First-principles data

Ba4Nb2O9 in P6_3/m, no. 176, Pb_Ba defect (site 3 of 3), 1 out of 8
functional: DFT-PBE
remark: doubtful: it includes the strain energy of another functional's geometry
ΔE_sub: 3.9 eV

Ni2B in I4/mcm, no. 140, Zn_Ni defect, 1 out of 16
functional: MACE-MPA-0 (machine-learned potential)
ΔE_sub: 0.7 eV

Sn2SSe3 in P3m1, no. 156, Sb_Sn defect (next to 6 Se), 1 out of 8
functional: SevenNet-l3i5+D3(BJ) (machine-learned potential)
ΔE_sub: 0.6 eV

HfZrTiN3 in P3m1, no. 156, Ta_Zr defect, 1 out of 4
functional: PET-OMat-S (machine-learned potential)
ΔE_sub: 1.6 eV

TaS2, Cl_S defect in a sheet, 1 out of 24
functional: DFT-r2SCAN
remark: doubtful
ΔE_sub: -0.8 eV

Ge5Si in Cm, no. 8, B_Ge defect (next to 2 Ge and 2 Si), 1-in-25 doping, with +1% equibiaxial strain parallel to (001)
functional: SevenNet-0 (machine-learned potential)
ΔE_sub: 0.9 eV

Cd3ZnS2Te2 in Cmm2, no. 35, Cu_Zn defect, 1 out of 4
functional: DFT-r2SCAN
ΔE_sub: 1.6 eV

CsOs2O6 in I41/amd, N substituting for O, 1 in 24
functional: DFT-PBEsol
ΔE_sub: 2.2 eV

TiN, Sn_Ti defect, 1 out of 16
functional: MACE-MPA-0 (machine-learned potential)
ΔE_sub: 6.3 eV

Ru3Ga in P6_3/mmc, no. 194, Al_Ga defect, 1 out of 6
functional: SevenNet-0 (machine-learned potential)
ΔE_sub: -0.5 eV

Mg6SnPbO2 in I4/mmm, no. 139, B_O defect, 1 out of 6
functional: DFT-PBE
ΔE_sub: 6.2 eV

GeSi7 in R3, no. 146, Sb_Ge defect, 1 out of 4
functional: DFT-PBEsol
ΔE_sub: 0.5 eV

Nb2CN in Pm, Ta substituting for Nb (site 5 of 8), 1 in 16
functional: PET-MAD-S 1.6 (machine-learned potential)
remark: doubtful: the cells may differ in a second way, such as a distortion that only some of them made, so their differences needn't come from the stated change
ΔE_sub: -0.2 eV

Zr2Sn2S5Se3 in Cm, no. 8, P_S defect (site 2 of 3), 1 out of 10
functional: DFT (LDA)
ΔE_sub: 2.4 eV

Hf2CN in P4/mmm, no. 123, O_N defect, 1 out of 8
functional: SevenNet-l3i5 (machine-learned potential)
ΔE_sub: -1.3 eV

GaAlAs2 in P2/m, no. 10, Si_As defect (next to 1 Al, 1 As and 2 Ga), 1 out of 16
functional: DFT-PBE
remark: doubtful: it includes the strain energy of another functional's geometry
ΔE_sub: 1.0 eV